Simulation summary

Formula & Symmetry & Functional & Remark & Excess enthalpy over a mechanical mixture of P4/mmm Fe₄CoGa and P4/mmm Fe₄CoSn [meV per atom] \\
\hline
SnGaCo₂Fe₈ & I4/mmm, #139 & DFT-LDA & doubtful: it includes the strain energy of another functional's geometry & -0.813 \\